At the r2SCAN+U level, CrHoO₆Te (space group No. 163) (calculated at 300 K) shows a wavenumber below which vibrational modes carry 50% of the heat current of 71 1/cm and a wavenumber below which vibrational modes carry 90% of the heat current of 216 1/cm.
At the r²SCAN level, AlInS₄Zn (space group No. 82) (calculated at 300 K) shows a wavenumber below which vibrational modes carry 50% of the heat current of 40 1/cm and a wavenumber below which vibrational modes carry 90% of the heat current of 72 1/cm.
According to r²SCAN, Ho2O3 (space group C2/m) (at 300 K) has a wavenumber below which vibrational modes carry 50% of the heat current of 52 1/cm and a wavenumber below which vibrational modes carry 90% of the heat current of 172 1/cm.
According to r2SCAN+rVV10, LuOI (space group P4/nmm) (at 600 K) has a wavenumber below which vibrational modes carry 50% of the heat current of 62 1/cm and a wavenumber below which vibrational modes carry 90% of the heat current of 446 1/cm.
According to r2SCAN+rVV10, Ga₂Se₂SrTe₂ (space group No. 66) (calculated at 600 K) has a wavenumber below which vibrational modes carry 50% of the heat current of 36 1/cm and a wavenumber below which vibrational modes carry 90% of the heat current of 104 1/cm.
At the r²SCAN level, Ru₄Si₃ (space group No. 62) (calculated at 600 K) shows a wavenumber below which vibrational modes carry 50% of the heat current of 72 1/cm and a wavenumber below which vibrational modes carry 90% of the heat current of 189 1/cm.
At the r2SCAN+rVV10 level, Sr6TeSe3S2 (space group C2/m) (at 300 K) shows a wavenumber below which vibrational modes carry 50% of the heat current of 48 1/cm and a wavenumber below which vibrational modes carry 90% of the heat current of 106 1/cm.
According to r²SCAN, Ba₄O₆Pt (space group No. 167) (calculated at 600 K) has a wavenumber below which vibrational modes carry 50% of the heat current of 46 1/cm and a wavenumber below which vibrational modes carry 90% of the heat current of 168 1/cm.